Calculated properties

Within HSE06 on r²SCAN geometries, a Ga atom (bonded to 5 O; 2.56 Å from the defect) at an O vacancy (charge +2; the missing O was bonded to 3 Ga; nearest metals Ga at 2.2 Å, Ga at 2.5 Å, Ga at 2.6 Å, Ga at 3.1 Å and Zn at 3.1 Å) in amorphous Ga-Zn oxide (Ga:Zn = 5:1) (remark: such values missed their lab check; a learned potential made the glass) is found to have a ⁷¹Ga quadrupole coupling constant (C_Q) of 21.4 MHz. A Ga atom (bonded to 5 O; 3.18 Å from the defect) at an O vacancy with one H 3.9 Å away (charge -1; as H on metal; the missing O was bonded to 1 Ga and 3 Zn; the metals nearest to the vacant site are Ga at 1.6 Å, Zn at 1.6 Å, Ga at 2.0 Å, Ga at 3.2 Å and Ga at 3.3 Å) in In-Ga-Zn oxide (amorphous, 1:3:2 metal atomic ratio) was studied in LAK on r²SCAN geometries (remark: such values missed their lab check; a learned potential made the glass; it may ionize in a larger cell; metals trap two of the electrons, and in HSE06 such forms are almost never as stable as charge +1), where its ⁷¹Ga quadrupole coupling constant (C_Q) equals 17.6 MHz. Within LAK on r²SCAN geometries, a Ga atom (bonded to 4 O; 2.33 Å from the defect) at an O vacancy with two H 3.9 and 4.1 Å away (charge 0; as two H on metals; the missing O was bonded to 3 Ga; the metals nearest to the vacant site are Ga at 2.1 Å, Ga at 2.1 Å, Ga at 2.8 Å, Ga at 2.9 Å and Ga at 2.9 Å) in amorphous In-Ga mixed oxide with a molar In-to-Ga ratio of 1:5 (remark: such values missed their lab check; a learned potential made the glass; includes a lasting rearrangement of the glass; the sign means little, as η is near 1) is found to have a ⁷¹Ga quadrupole coupling constant (C_Q) of -22.7 MHz. A Ga atom (bonded to 4 O; 2.95 Å from the defect) at interstitial H (charge -1; as a hydroxyl; nearest metals Zn at 2.5 Å, Ga at 2.5 Å, Zn at 2.5 Å, Ga at 2.6 Å and Ga at 3.0 Å) in amorphous Ga-Zn oxide (Ga:Zn = 1:1) was studied in HSE06 on r²SCAN geometries (remark: such values missed their lab check; a learned potential made the glass; metals trap two of the electrons; includes a lasting rearrangement of the glass), where its ⁷¹Ga quadrupole coupling constant (C_Q) equals -17.6 MHz. A Ga atom (bonded to 5 O; to 4 O without the defect; 3.93 Å from the defect) at an O vacancy holding two H (charge 0; as two H on metals; the missing O was bonded to 3 In and 1 Ga; nearest metals In at 2.1 Å, Ga at 2.2 Å, In at 2.4 Å, In at 2.4 Å and Ga at 3.7 Å) in In-Ga-Zn oxide (amorphous, 3:2:1 metal atomic ratio) was studied in DFT-r2SCAN (remark: such values missed their lab check; a learned potential made the glass), where its ⁷¹Ga quadrupole coupling constant (C_Q) equals -8.1 MHz and its quadrupolar asymmetry parameter η_Q equals 0.33. A Ga atom (neighbours O at 1.80, 1.81, 1.89 and 1.90 Å; nearest metal Ga at 3.02 Å; 3.24 Å from the defect) at interstitial H (charge +1; as a hydroxyl; nearest metals Ga at 2.6 Å, In at 2.7 Å, In at 2.7 Å, Zn at 3.2 Å and Ga at 3.2 Å) in In-Ga-Zn oxide (amorphous, 2:3:1 metal atomic ratio) was studied in LAK on r²SCAN geometries (remark: such values missed their lab check; a learned potential made the glass; includes a lasting rearrangement of the glass), where its ⁷¹Ga quadrupole coupling constant (C_Q) equals 22.7 MHz and its quadrupolar asymmetry parameter η_Q equals 0.66. A Ga atom (bonded to 4 O at 1.82 to 1.92 Å) (the higher in coupling of 2 such) in amorphous Ga-Zn mixed oxide with a molar Ga-to-Zn ratio of 2:1 (pristine, quenched model 7) was studied in DFT-r2SCAN (remark: such values missed their lab check; a learned potential made the glass), where its ⁷¹Ga quadrupole coupling constant (C_Q) equals -10.4 MHz and its quadrupolar asymmetry parameter η_Q equals 0.24. A Ga atom (bonded to 5 O at 1.86 to 2.04 Å) in amorphous Ga2O3 (pristine, quenched model 7) was studied in DFT-r2SCAN (remark: such values missed their lab check; a learned potential made the glass), where its ⁷¹Ga quadrupole coupling constant (C_Q) equals -27.1 MHz and its quadrupolar asymmetry parameter η_Q equals 0.40. Within LAK on r²SCAN geometries, a Ga atom (with a share of the trapped electrons; neighbours O at 1.93, 1.97, 2.05 and 2.09 Å; nearest metal Ga at 2.54 Å; 1.73 Å from the defect) at an O vacancy (charge 0; the missing O was bonded to 2 Ga; nearest metals Ga at 1.7 Å, Ga at 1.7 Å, Zn at 2.7 Å, Ga at 2.9 Å and Zn at 3.1 Å) in In-Ga-Zn oxide (amorphous, 1:4:1 metal atomic ratio) (remark: such values missed their lab check; a learned potential made the glass) is found to have a ⁷¹Ga quadrupole coupling constant (C_Q) of -20.5 MHz and a quadrupolar asymmetry parameter η_Q of 0.14. A Ga atom (neighbours O at 1.82, 1.86 and 1.86 Å; H at 1.65 Å; nearest metal In at 3.14 Å; 1.65 Å from the defect) at an O vacancy holding one H (charge +1; as H on metal; the missing O was bonded to 2 In, 1 Ga and 1 Zn; nearest metals Ga at 1.9 Å, In at 2.3 Å, Zn at 2.5 Å, In at 2.7 Å and In at 3.9 Å) in In-Ga-Zn oxide (amorphous, 4:1:1 metal atomic ratio) was studied in DFT-r2SCAN (remark: such values missed their lab check; a learned potential made the glass), where its ⁷¹Ga quadrupole coupling constant (C_Q) equals -11.3 MHz and its quadrupolar asymmetry parameter η_Q equals 0.65. Within DFT-r2SCAN, a Ga atom (bonded to 5 O; 3.34 Å from the defect) at an O vacancy holding one H (charge -1; as H on metal; the missing O was bonded to 1 In and 3 Ga; nearest metals Ga at 1.7 Å, Ga at 1.9 Å, Ga at 2.2 Å, In at 2.5 Å and Ga at 3.4 Å) in amorphous In-Ga oxide (In:Ga = 1:2) (remark: such values missed their lab check; a learned potential made the glass; it may ionize in a larger cell; metals trap two of the electrons, and in HSE06 such forms are almost never as stable as charge +1) is found to have a ⁷¹Ga quadrupole coupling constant (C_Q) of 14.5 MHz and a quadrupolar asymmetry parameter η_Q of 0.62. Within DFT-r2SCAN, a Ga atom (bonded to 4 O; 3.29 Å from the defect) at an O vacancy with one H 2.2 Å away (charge -1; as H on metal; the missing O was bonded to 1 In, 1 Ga and 1 Zn; the metals nearest to the vacant site are In at 1.6 Å, Ga at 1.7 Å, Zn at 2.5 Å, Zn at 2.7 Å and Ga at 3.7 Å) in amorphous InGaZnO4 (remark: such values missed their lab check; a learned potential made the glass; metals trap two of the electrons, and in HSE06 such forms are almost never as stable as charge +1) is found to have a ⁷¹Ga quadrupole coupling constant (C_Q) of 9.0 MHz and a quadrupolar asymmetry parameter η_Q of 0.16. Within DFT-r2SCAN, a Ga atom (bonded to 4 O; 3.73 Å from the defect) at interstitial H (charge +1; as a hydroxyl; nearest metals Zn at 2.4 Å, Zn at 2.5 Å, Zn at 2.5 Å, Zn at 2.6 Å and Zn at 2.8 Å) in amorphous Ga-Zn oxide (Ga:Zn = 1:5) (remark: such values missed their lab check; a learned potential made the glass; includes a lasting rearrangement of the glass) is found to have a ⁷¹Ga quadrupole coupling constant (C_Q) of -14.1 MHz and a quadrupolar asymmetry parameter η_Q of 0.52. A Ga atom (bonded to 4 O; 2.64 Å from the defect) at interstitial H (charge -1; as a hydroxyl; nearest metals Ga at 2.3 Å, Ga at 2.5 Å, Ga at 2.6 Å, Zn at 2.6 Å and In at 2.6 Å) in In-Ga-Zn oxide (amorphous, 2:1:2 metal atomic ratio) was studied in LAK on r²SCAN geometries (remark: such values missed their lab check; a learned potential made the glass; metals trap two of the electrons, and in HSE06 such forms are almost never as stable as charge +1; includes a lasting rearrangement of the glass), where its ⁷¹Ga quadrupole coupling constant (C_Q) equals 19.0 MHz. A Ga atom (bonded to 5 O; 3.60 Å from the defect) at an O vacancy holding two H (charge +2; as one H on metal and a hydroxyl; the missing O was bonded to 2 In and 2 Ga; nearest metals Ga at 1.8 Å, Ga at 1.9 Å, In at 2.7 Å, In at 3.2 Å and Ga at 3.5 Å) in amorphous In-Ga mixed oxide with a molar In-to-Ga ratio of 2:1 was studied in HSE06 on r²SCAN geometries (remark: such values missed their lab check; a learned potential made the glass; includes a lasting rearrangement of the glass), where its ⁷¹Ga quadrupole coupling constant (C_Q) equals -20.2 MHz. A Ga atom (bonded to 4 O; 2.58 Å from the defect) at interstitial H (charge -1; as a hydroxyl; nearest metals Ga at 2.3 Å, In at 2.4 Å, Ga at 2.6 Å, In at 2.6 Å and In at 3.4 Å) in amorphous In-Ga mixed oxide with a molar In-to-Ga ratio of 3:1 was studied in LAK on r²SCAN geometries (remark: such values missed their lab check; a learned potential made the glass; it may ionize in a larger cell; metals trap two of the electrons, and in HSE06 such forms are almost never as stable as charge +1), where its ⁷¹Ga quadrupole coupling constant (C_Q) equals -15.6 MHz. A Ga atom (bonded to 4 O; 2.52 Å from the defect) at interstitial H (charge -1; as a hydroxyl; nearest metals Zn at 2.4 Å, Zn at 2.4 Å, Ga at 2.5 Å, Zn at 2.9 Å and Zn at 3.1 Å) in amorphous Ga-Zn mixed oxide with a molar Ga-to-Zn ratio of 1:2 was studied in LAK on r²SCAN geometries (remark: such values missed their lab check; a learned potential made the glass; metals trap two of the electrons, and in HSE06 such forms are almost never as stable as charge +1; includes a lasting rearrangement of the glass), where its ⁷¹Ga quadrupole coupling constant (C_Q) equals -10.9 MHz. Within DFT-r2SCAN, a Ga atom (bonded to 4 O; 3.75 Å from the defect) at an O vacancy holding one H (charge +1; as H on metal; the missing O was bonded to 2 Ga and 1 Zn; nearest metals Ga at 1.7 Å, Zn at 2.1 Å, Ga at 2.4 Å, Zn at 3.5 Å and Zn at 3.6 Å) in In-Ga-Zn oxide (amorphous, 1:1:2 metal atomic ratio) (remark: such values missed their lab check; a learned potential made the glass) is found to have a ⁷¹Ga quadrupole coupling constant (C_Q) of -9.5 MHz and a quadrupolar asymmetry parameter η_Q of 0.30. A Ga atom (bonded to 4 O; 3.72 Å from the defect) at interstitial H (charge -1; as a hydroxyl; nearest metals Zn at 2.3 Å, Zn at 2.4 Å, Ga at 2.6 Å, Zn at 2.6 Å and In at 3.0 Å) in amorphous In-Ga-Zn oxide (In:Ga:Zn = 1:3:6) was studied in LAK on r²SCAN geometries (remark: such values missed their lab check; a learned potential made the glass; metals trap two of the electrons, and in HSE06 such forms are almost never as stable as charge +1; includes a lasting rearrangement of the glass; the sign means little, as η is near 1), where its ⁷¹Ga quadrupole coupling constant (C_Q) equals -7.6 MHz. A Ga atom (bonded to 4 O at 1.80 to 1.92 Å) (the higher in coupling of 2 such) in In-Ga-Zn oxide (amorphous, 1:2:1 metal atomic ratio) (pristine, quenched model 5) was studied in HSE06 on r²SCAN geometries (remark: such values missed their lab check; a learned potential made the glass), where its ⁷¹Ga quadrupole coupling constant (C_Q) equals 23.1 MHz. Within DFT-r2SCAN, a Ga atom (bonded to 5 O at 1.83 to 2.13 Å) in In-Ga-Zn oxide (amorphous, 10:1:1 metal atomic ratio) (pristine, quenched model 7) (remark: such values missed their lab check; a learned potential made the glass; the sign means little, as η is near 1) is found to have a ⁷¹Ga quadrupole coupling constant (C_Q) of 16.0 MHz and a quadrupolar asymmetry parameter η_Q of 0.97. A Ga atom (bonded to 4 O; 3.06 Å from the defect) at interstitial H (charge -1; as a hydroxyl; nearest metals Ga at 2.6 Å, In at 2.7 Å, In at 2.9 Å, In at 2.9 Å and Ga at 2.9 Å) in amorphous In-Ga mixed oxide with a molar In-to-Ga ratio of 1:1 was studied in HSE06 on r²SCAN geometries (remark: such values missed their lab check; a learned potential made the glass; metals trap two of the electrons, and in HSE06 such forms are almost never as stable as charge +1), where its ⁷¹Ga quadrupole coupling constant (C_Q) equals -32.8 MHz. A Ga atom (bonded to 5 O; 2.34 Å from the defect) at interstitial H (charge -1; as a hydroxyl; nearest metals Ga at 2.3 Å, In at 2.7 Å, Zn at 2.7 Å, In at 2.9 Å and In at 3.0 Å) in In-Ga-Zn oxide (amorphous, 2:1:3 metal atomic ratio) was studied in LAK on r²SCAN geometries (remark: such values missed their lab check; a learned potential made the glass; the structure isn't a minimum in HSE06; it may ionize in a larger cell; metals trap two of the electrons, and in HSE06 such forms are almost never as stable as charge +1), where its ⁷¹Ga quadrupole coupling constant (C_Q) equals -14.7 MHz.